DFT results

## amorphous Si62Y38 oxynitride with 37% N
r2SCAN+rVV10 results
remark: a learned potential made the glass
ρ: 3.846 g cm⁻³
elastic modulus: 118.070 GPa
⟨CN_cation⟩: 4.941
mean bond length: 2.019 Å
ΔE_f: -2.577 eV per atom

## amorphous 71.3SnO2-14.9Ga2O3-13.8WO3 (mol%)
r2SCAN+rVV10 results
remark: a learned potential made the glass
ρ: 6.216 g cm⁻³
elastic modulus: 114.032 GPa
⟨CN_cation⟩: 5.527
mean bond length: 2.011 Å
ΔE_f: -1.851 eV per atom

## amorphous Si0.67Sr0.16Ta0.1Ti0.07O1.305N0.39
a learned potential results
ρ: 3.514 g cm⁻³
total atom concentration: 70.731 atoms/nm³
⟨CN_cation⟩: 4.638

## amorphous 86.4ZrO2-13.6Y2O3 (mol%)
r2SCAN+rVV10 results
remark: a learned potential made the glass
ρ: 5.38 g cm⁻³

## amorphous 83In2O3-5.7Al2O3-11.3SiO2 (mol%)
r2SCAN+rVV10 results
remark: a learned potential made the glass
ρ: 6.45 g cm⁻³

## amorphous As29Ge15S46Te10
r2SCAN+rVV10 results
remark: a learned potential made the glass
ρ: 3.54 g cm⁻³

## amorphous Si0.49Sr0.26Sc0.25O1.135N0.32
a learned potential results
ρ: 3.451 g cm⁻³
total atom concentration: 72.461 atoms/nm³
⟨CN_cation⟩: 5.210

## amorphous 57.8Al2O3-14.7B2O3-27.6GeO2 (mol%)
r2SCAN+rVV10 results
remark: a learned potential made the glass
ρ: 3.306 g cm⁻³
elastic modulus: 120.747 GPa
⟨CN_cation⟩: 4.403
mean bond length: 1.766 Å
ΔE_f: -2.823 eV per atom